Simulation summary

triclinic Ba₁₃Ca₂ in P-1, #2 was studied in DFT (r2SCAN), where its elastic constant (C24) equals -1.2 GPa, its elastic constant (C25) equals 1.1 GPa, its elastic constant (C26) equals 2.5 GPa, its elastic constant (C34) equals 0.4 GPa, its elastic constant (C35) equals -3.4 GPa and its elastic constant (C36) equals -0.3 GPa.
monoclinic In₃Ir₂Y₂ in C2/m, #12 was studied in DFT (r2SCAN), where its elastic constant (C46) equals -2.7 GPa.
monoclinic Ba₄Bi₃O₁₂Sr in C2/m, #12 was studied in DFT (r2SCAN), where its volume equals 16.5 Å³/atom.
Within r2SCAN+rVV10, monoclinic Br₂CsSe₄Tc₃ in P2₁/c, #14 is found to have a hole mass (at 6° from the normal to the bc plane) of 0.80 m_e and a hole mass (at 6° from c) of 2.5 m_e.
orthorhombic Cr₂FeGeN in Pmm2, #25 was studied in DFT (r2SCAN), where its nearest neighbours (Fe–N) equals 1.91 Å, its nearest neighbours (Cr–N) equals 1.97 Å and its nearest neighbours (Cr–Ge) equals 2.65 Å.
BaNi2Ga3 in Cmcm was studied in DFT (r2SCAN), where its states at the Fermi level equals 0.47 per eV per atom.
Within DFT (r2SCAN), tetragonal In₅LaZn in P4/mmm, #123 is found to have an absorption of a small sphere in water (400 to 700 nm) of 15 μm²/μm³ and an absorption of a small sphere in water (700 to 1350 nm) of 2.7 μm²/μm³.
Within DFT (r2SCAN), orthorhombic Ag₆CaGa₆ in Immm, #71 is found to have a reflectance (450 nm) of 71 %, a reflectance (550 nm) of 71 %, a reflectance (633 nm) of 74 % and a reflectance (650 nm) of 74 %.
KLaTi2O6 in C2/c was studied in DFT (r2SCAN), where its nearest neighbours (Ti–O) equals 1.76 Å, its nearest neighbours (La–O) equals 2.34 Å and its nearest neighbours (K–O) equals 2.81 Å.
Within DFT (r2SCAN), rhombohedral K₂O₁₂Te₃Zr in R-3m, #166 is found to have a mean Bader basin volume (K) of 23.8 Å³, a mean Bader basin volume (Zr) of 9.9 Å³, a mean Bader basin volume (Te) of 8.3 Å³ and a mean Bader basin volume (O) of 15.6 Å³.
Within DFT (r2SCAN), monoclinic OS₃Zr₂ in C2/m, #12 is found to have an elastic constant (C46) of 5.5 GPa.
Within DFT (r2SCAN), tetragonal Ga₃Ir₄SnY₂ in P-4m2, #115 is found to have a states at the Fermi level of 0.42 per eV per atom.
Within r2SCAN+rVV10, rhombohedral LiC₃O₃N₃H₃Cl in R3m, #160 is found to have a field gradient Vzz (O) of -14.1 ×10²¹ V/m², a field gradient's asymmetry (O) of 0.54, a quadrupole coupling size (O) of 8.70 MHz, a highest NQR line (O) of 2.48 MHz, a field gradient Vzz (N) of -6.72 ×10²¹ V/m² and a field gradient's asymmetry (N) of 0.50.
Within r2SCAN+rVV10, BaLa2Te4 in Pnma is found to have an electron mass (along b) of 0.46 m_e, an electron mass (along c) of 0.59 m_e and an electron mass (along a) of 0.70 m_e.
Within DFT (r2SCAN), tetragonal As₂Cu₂SiSnZr₂ in P-4m2, #115 is found to have an interband ε2 (0.5 eV) of 48, an interband ε2 (0.75 eV) of 38, an interband ε2 (1 eV) of 25, an interband ε2 (1.25 eV) of 21, an interband ε2 (1.5 eV) of 22 and an interband ε2 (2 eV) of 21.
rhombohedral AlFeIn₂O₆ in R3, #146 was studied in r2SCAN+U, where its energy above hull equals 60 meV/atom and its density equals 6.27 g/cm³.
hexagonal Al₃Fe₂La in P6/mmm, #191 was studied in DFT (r2SCAN), where its states at the Fermi level equals 0.59 per eV per atom.
orthorhombic AlB₄Fe₂V in Pmmm, #47 was studied in DFT (r2SCAN), where its field gradient Vzz (Al) equals -1.43 ×10²¹ V/m², its field gradient's asymmetry (Al) equals 0.06, its quadrupole coupling size (Al) equals 5.06 MHz and its highest NQR line (Al) equals 1.52 MHz.
Within r2SCAN+rVV10, rhombohedral Ce₃K₃MgSe₈ in R-3m, #166 is found to have a nearest neighbours (Mg–Se) of 2.82 Å, a nearest neighbours (Ce–Se) of 2.87 Å and a nearest neighbours (K–Se) of 3.26 Å.
monoclinic BaK₂O₄Zn₂ in C2/m, #12 was studied in hybrid DFT (HSE06), where its calculated band gap equals 3.36 eV.
Within DFT (r2SCAN), cubic Ir₃Nb in Pm-3m, #221 is found to have a plasma frequency of 5.53 eV, a rms Fermi velocity of 7.50 ×10⁵ m/s and a resistivity times mean free path of 12.7 ×10⁻¹⁶ Ω m².
Within DFT (r2SCAN), tetragonal Si₂V in I4/mmm, #139 is found to have a mean Bader basin volume (V) of 9.6 Å³ and a mean Bader basin volume (Si) of 14.0 Å³.
tetragonal CoNi₄Ti₅ in P4/mmm, #123 was studied in r2SCAN + spin-orbit coupling, where its orbital moments (spins along c, Co) equals 0.037 μB and its orbital moments (spins along a, Co) equals 0.038 μB.
Within DFT (r2SCAN), monoclinic Au₂PtZn₈ in C2/m, #12 is found to have a nearest neighbours (Zn–Zn) of 2.55 Å, a nearest neighbours (Pt–Zn) of 2.58 Å and a nearest neighbours (Au–Zn) of 2.68 Å.
monoclinic CsO₈Tl₅ in C2/m, #12 was studied in DFT (r2SCAN), where its mean electron effective mass equals 0.28 m_e.
InGaThBr6 in P-31c was studied in r2SCAN+rVV10, where its electrons per atom (filled shells, In 5s) equals 1.9, its band centre from the valence band top (filled shells, In 5s) equals -2.44 eV, its electrons per atom (filled shells, In 5p) equals 0.8, its electrons per atom (filled shells, Ga 4s) equals 2.0, its band centre from the valence band top (filled shells, Ga 4s) equals -3.08 eV and its electrons per atom (filled shells, Ga 4p) equals 0.9.
orthorhombic Ga₈Rh₃Sr₃ in Immm, #71 was studied in DFT (r2SCAN), where its colour CIELAB (L*) equals 78, its colour CIELAB (a*) equals -2, its colour CIELAB (b*) equals 5 and its colour CIELAB (C*) equals 5.
Within r2SCAN+rVV10, hexagonal AuK₅P₂ in P6₃/mmc, #194 is found to have a nearest neighbours (Au–P) of 2.38 Å, a nearest neighbours (K–P) of 3.19 Å and a nearest neighbours (K–Au) of 3.23 Å.
monoclinic MoN₄Sc₃ in P2/c, #13 was studied in DFT (r2SCAN), where its mean Bader basin volume (Sc) equals 8.4 Å³, its mean Bader basin volume (Mo) equals 12.0 Å³ and its mean Bader basin volume (N) equals 12.5 Å³.
Within DFT (r2SCAN), orthorhombic Au₄ScSi₂ in Cmmm, #65 is found to have a resistivity times mean free path along worst axis of 16.5 ×10⁻¹⁶ Ω m².
tetragonal Nb₅Ta₂Ti in I4/mmm, #139 was studied in DFT (r2SCAN), where its resistivity times mean free path along worst axis equals 7.10 ×10⁻¹⁶ Ω m² and its spin polarisation of current equals 15 %.
monoclinic Ba₂Cu₂S₅Zr in C2/m, #12 was studied in DFT (r2SCAN), where its elastic constant (C46) equals 6.2 GPa.